Crystal  Symmetry  System  Method  Remark  Result
SiClN(CH3)2_ad → SiN(CH3)2_ad + Cl_ad on PtSi (011) (Si-terminated, axes b < a < c)  -  -  harmonic transition-state theory on rev-vdW-DF2  this method missed its lab check on barriers  log10 of the forward rate constant in s⁻¹ (200 °C) 5.9; log10 of the forward rate constant in s⁻¹ (300 °C) 7.3; log10 of the forward rate constant in s⁻¹ (400 °C) 8.3; log10 of the backward rate constant in s⁻¹ (300 °C, per site at unit coverages) 5.0
a-In2O3  -  In atom (bonded to 5 O at 2.03 to 2.29 Å), sample 3, generated by quenching, no defect introduced  r²SCAN with semicore states  such values missed their lab check, which had only other elements; a learned potential made the glass  quadrupole coupling C_Q of ¹¹⁵In 218 MHz
Cl on O's site in amorphous In-Ga oxide (In:Ga = 1:2)  -  at an O site originally bonded to Ga at 1.88 Å, Ga at 1.94 Å, Ga at 2.03 Å, Ga at 2.07 Å  HSE06  a learned potential made the glass; not checked against measurements; one site in one model; includes a lasting rearrangement of the glass  reaction energy of filling the O vacancy (negative if favourable) (from ½Cl2, charge 0 when empty and +1 when filled, Fermi level at the conduction band minimum) -0.30 eV; reaction energy of filling the O vacancy (negative if favourable) (from ½Cl2, charge +2 when empty and +1 when filled, Fermi level at the conduction band minimum) -0.60 eV
the gas-phase ion-pair formation e⁻ + HfOF2 → HfOF⁺ + F⁻ + e⁻  -  -  ωB97M-V//ωB97X-D3(BJ)  not checked against measurements  thermochemical threshold energy at 0 K 10.80 eV
gas-phase oxidative addition Ir(MeCp) + H2 → IrH2(MeCp)  -  -  ωB97M-V on a saddle from the learned potential OrbMol-v2  not checked against measurements; DFT didn't confirm this saddle; strong spin-orbit coupling is left out  transition-state electronic energy relative to the separated reactants (triplet path) -2.2 kJ/mol
Mo(110)-(2×1)-O (θ = 1/2, 3-fold hollow sites)  -  surface Mo atom (bonded to 2 O and 10 Mo, and to Cl of the adsorbate; 1.1 Å below the adsorbate-free surface's top heavy atom) beside adsorbed atomic Cl, areal coverage of 0.89 per square nanometer  r²SCAN on r²SCAN+rVV10 geometries  -  Bader charge of Mo (ground state) 0.73 e; Bader charge of Mo (with the core hole, counting its charge) 0.27 e
decomposition of surface-bound CH4 to surface-bound CH3 and H on Ru(0001) with 5.9 coadsorbed I atoms per nm²  -  in-plane cell area 1.02 nm²  harmonic transition-state theory on RPBE//rev-vdW-DF2  the reactant is unbound in this method, so this means little  log10 of the forward rate constant in s⁻¹ (200 °C) -1.2; log10 of the forward rate constant in s⁻¹ (300 °C) 0.8; log10 of the forward rate constant in s⁻¹ (400 °C) 2.2
monoclinic hafnia  -  iron interstitial  r2SCAN  this charge state isn't settled  distance from the Fe atom to its nearest neighbour, O (charge +2) 1.88 Å
gaseous As(NMe2)  -  name: (dimethylamido)arsenic  binary-encounter-Bethe (BEB) theory on Hartree-Fock orbitals with an ωB97M-V threshold  not checked against measurements; a ground state's spin is unsure  total electron-impact ionization cross section at 8 eV 0.164 Å²; total electron-impact ionization cross section at 10 eV 0.628 Å²; total electron-impact ionization cross section at 12 eV 1.34 Å²; total electron-impact ionization cross section at 15 eV 2.58 Å²; total electron-impact ionization cross section at 20 eV 5.02 Å²; total electron-impact ionization cross section at 30 eV 8.56 Å²
intact Ga–O bond near the amorphous HfO2/amorphous InGa3Zn2O8 interface  -  1.6 Å into the amorphous InGa3Zn2O8 from interface 2, total charge 0, reaction: Ga-O + H2O → Ga-OH + H-O  r²SCAN+rVV10  one path at one site in one model; not checked against measurements  forward barrier 2.29 eV; reverse barrier 2.14 eV; reaction energy (final less initial state) 0.14 eV
Li-Al co-doped wurtzite ZnO with 25% Li and 25% Al on the cation sites  -  fully relaxed, single Zn24Li12Al12O48 SQS  LDA  not checked against measurements  longitudinal sound speed along c at open circuit 6.81 km/s
antipolar orthorhombic (Pbca) Hf0.5Zr0.5O2 with Y on 6.25% of the cation sites, Gd on 6.25% of the cation sites and compensating vacancies on 3.12% of the O sites  -  stress-free, one quasi-random Hf14Zr14Y2Gd2O62 cell  LDA  not checked against measurements  shortest edge of the pseudocubic cell 5.035 Å; middle edge of the pseudocubic cell 5.082 Å; longest edge of the pseudocubic cell 5.184 Å
BaPd2P2  P4/mmm  crystal structure from r2SCAN  r²SCAN+SOC + Boltzmann transport with a constant relaxation time  the same calculation in r2SCAN missed its lab check on Hall coefficients for a constant mean free path; so anisotropic that a polycrystal's value can lie far from the mean  ordinary weak-field Hall coefficient at 295 K (negative if electron-like) (field along a) 3.81 ×10⁻¹⁰ m³/C; ordinary weak-field Hall coefficient at 295 K (negative if electron-like) (field along c) -1.18 ×10⁻¹⁰ m³/C; ordinary weak-field Hall coefficient at 295 K (negative if electron-like) (averaged over directions) 2.15 ×10⁻¹⁰ m³/C
amorphous Si3N4 with 4.3 NH2 and 4.3 NH per nm²  -  etch step (*N)2(*NH)SiF + HF(g) → (*N)2SiF2 + *NH2 (HF breaking the Si-N back bond (to *NH)), at the Si that starts bonded to F at 1.61, N at 1.70, N at 1.78 and N at 1.82 Å, whose 1.70 Å bond breaks, 1.16 nm² cell  r²SCAN+rVV10  one patch of a glass that a learned potential made; one site of one small amorphous model; the surface is metastable, as it has a lower form  highest occupied level of the slab (before the step, relative to vacuum) -4.75 eV; lowest unoccupied level of the slab (before the step, relative to vacuum) -0.89 eV
WC  P-6m2  randomly placed C vacancies, 5.9 per 100 lattice sites, or 12% of the C sites  PBEsol  -  density of states at the Fermi level 0.31 states/(eV atom)
Zn at the Σ5 (210)[001] symmetric tilt grain boundary in fcc Cu  -  substituting for Cu, 7.0 solute atoms per nm²  r²SCAN + Landauer transport  this method missed its lab check on pure metals' clean boundaries; may not be converged  specific resistance added to the clean boundary's -0.003 fΩ m²; specific resistance 0.138 fΩ m²; mean electron reflection probability 13.8 %; Landauer conductance per area 0.9975 ×10¹⁵ S/m²
atomic O on the Co/Si-terminated CoSi(100) surface  -  1.3 O atoms/nm², most stable site  r²SCAN+rVV10 on rescaled rev-vdW-DF2 geometries  the same calculation in rev-vdW-DF2 missed its lab check on pure metals; the slab may have a lower magnetic state; the clean slab may be magnetic  adsorption energy (O taken from gaseous H2O minus H2, negative if exothermic) -0.49 eV
[Ti(C4H5O4)(OH)3(H2O)] in water  -  distorted octahedral, singlet, ligand bound by 2 carboxyl O, protonated at carboxyl O; ligand, in any protonation state: succinate  ωB97M-V/SMD//B3LYP-D4 with no outer waters  -  lowest Wiberg bond order from Ti to the ligand's carboxyl O 0.29; highest Wiberg bond order from Ti to the ligand's carboxyl O 0.37; lowest Wiberg bond order from Ti to hydroxide 0.96; highest Wiberg bond order from Ti to hydroxide 1.00; Wiberg bond order from Ti to water 0.25
tungsten  Im-3m  suspended (110)-oriented film, 0.22 nm in thickness,, conduction along [1-1-1] at 300 K, thickness of 1 atomic plane  RPBE on rescaled r²SCAN geometries  not checked against measurements  ballistic conductance per width (Fermi level shifted by -0.2 eV) 8.99 G₀/nm; ballistic conductance per width (Fermi level shifted by -0.1 eV) 9.22 G₀/nm; ballistic conductance per width (Fermi level shifted by +0.1 eV) 9.16 G₀/nm; ballistic conductance per width (Fermi level shifted by +0.2 eV) 9.26 G₀/nm
B_Mo defect at a depth of 0.1 Å in Mo/Si-terminated tetragonal MoSi2(110)  -  optimized geometry has B off its nominal site  r²SCAN+rVV10 on rescaled rev-vdW-DF2 geometries  the same calculation in rev-vdW-DF2 missed its lab check on pure metals; reference state: metastable, as the impurity lies lower away from the site  segregation energy (from the like site 4.6 Å deep, negative if this site is favored) -3.09 eV
transition state for the gas-phase addition reaction MoO2Cl2 + Si2H6 → MoO(SiH3O)(SiH3)Cl2  -  singlet pathway  ωB97X-D3(BJ)  -  magnitude of the imaginary frequency 276 cm-1; Mo-Si distance (additional bond between the two reactants) 2.84 Å; Mo-Si Mayer bond order (additional bond between the two reactants) 0.31; total Hirshfeld charge on the first reactant's atoms -0.12 e
Si27C18O45H54 model of organosilicate glass (SiCOH) with a methyl-to-silicon ratio of 2:3  -  reaction Si-O + HBr → Si-Br + H-O of one molecule with one Si-O bond, a single typical 1.62 Å bond between the attacked Si (bound to 3 O, 1 C) and the leaving O (bound to 2 Si, bond angle 150°)  PBE0-D3(BJ) on r²SCAN+rVV10 geometries  barely checked against measurements; the glass is a bond-switching model; probably about 0.2 eV too low, to judge by coupled cluster on molecules  transition-state energy (relative to the free gas and the empty glass) 1.32 eV; activation barrier (from the molecule's lowest state beside the bond) 1.58 eV
Si(100)-(2×1):H with H–Si–Si–H dimers  -  Cl atom (in C3H7Cl2Si; bonded to Si; one of 2 alike) of the adsorbed product of the step Si-H* + Si(nPr)Cl3 → Si-Si(nPr)Cl2* + HCl, areal coverage of 0.85 per square nanometer  r²SCAN+rVV10  the product may have lower forms  bond length Cl-Si 2.08 Å; height above the adsorbate-free surface's top heavy atom 3.0 Å
decomposition of surface-bound CH3N(CH3)CH2CHN(CH3)CH3 to surface-bound CH3N(CH3)CHCHN(CH3)CH3 and hydrogen adatom on Co(0001)  -  -  optB88-vdW//rev-vdW-DF2  not checked against measurements  reaction energy (each species adsorbed separately) -0.18 eV